Calculations on a Na substitutional on Al in wurtzite AlN (substituted fraction x = 1/24) with r²SCAN-L yield a net spin moment of the cell of 2 μB and a largest spin moment on one atom of 0.370 μB.

Calculations on CeSF (P4/nmm) with GGA-PBEsol yield a spin polarisation near the Fermi level of 95.85 % and a largest spin moment on one atom of 0.830 μB.

With mBEEF, we obtain for a neutral missing Ga atom (12-fold site) in Rh2Ga5 (P-1) (in the rhodium-rich limit, using a cell of 28 atoms) (remark: doubtful: it includes the strain energy of another functional's geometry) a defect formation energy of 0.49 eV.

With GGA-PBEsol, we obtain for a (100)-oriented slab of ordered Hf0.5Ti0.5C (film thickness ~10 Å, {110}-oriented with respect to the parent cubic axes, Cr in place of the outermost Ti) a density of states within about 0.2 eV of the Fermi level of 0.380 states/eV per atom, a spin polarisation near the Fermi level of 13.02 % and a largest spin moment on one atom of 1.452 μB.

With GGA-PBEsol, we obtain for KPbBr3 (Cmcm) a hole mass (harmonic mean over directions) of 0.707 m_e, a shear modulus (Hill average) of 6.52 GPa, a Young's modulus (Hill average) of 17.55 GPa, a Poisson's ratio (Hill average) of 0.346, a longitudinal speed of sound in a polycrystal of 2.411 km/s and a transverse speed of sound in a polycrystal of 1.171 km/s.

With r²SCAN+rVV10, we obtain for an Ag substitutional on Ge (site 2 of 2) in ScGe2BiSe5 (P3m1) (substituted fraction x = 1/8) a substitution energy of -0.10 eV.

Calculations on the (001) surface of V4AlSe8 (F-43m) (15.1 Å film) with GGA-PBEsol yield a density of states within about 0.2 eV of the Fermi level of 0.397 states/eV per atom, a spin polarisation near the Fermi level of 9.46 % and a largest spin moment on one atom of 1.309 μB.

Calculations on a neutral missing As atom in Cs4AsI (R-3m) (24 atoms/cell) with GGA-PBEsol yield a density of states within about 0.4 eV of the Fermi level of 0.636 states/eV per atom.

With M06, we obtain for a neutral Cu interstitial in RuGaF6 (R-3) (32-atom cell) (remark: doubtful) a calculated widest gap near the Fermi level of 0.776 eV.

With HSE, we obtain for CoPt3Ni2 (010) (C2/m) (film thickness 8.0 Å) (remark: doubtful: it includes the strain energy of another functional's geometry) a surface energy of 1.91 J/m².

Calculations on Ca2PtAu (Amm2) with r²SCAN yield a lattice constant a of 4.477 Å, a lattice constant b of 3.955 Å and a lattice constant c of 10.79 Å.

With N12, we obtain for Ba2LaYSe4 (P2/m) a density of states within about 0.4 eV of the Fermi level of 0.626 states/eV per atom.

With LDA, we obtain for the (001) surface of SrMgAu (Pnma) (13.4 Å film) a work function of 1.79 eV.

Calculations on neutral vanadium on the Mo site (site 1 of 2) in VMo2CrN4 (P3m1) (relative to the pure elements, supercell of 32 atoms) with HSE (remark: doubtful: it includes the strain energy of another functional's geometry) yield a defect formation energy of -4.27 eV.

Calculations on B2 ScAg (110) (Pm-3m) (film thickness 9.6 Å) with GGA-PBEsol yield a density of states within about 0.2 eV of the Fermi level of 1.094 states/eV per atom.

Calculations on monoclinic MnGeO3 (001) (film thickness 5.2 Å) with GGA-PBEsol (remark: not the ground state) yield an electron affinity of 3.96 eV.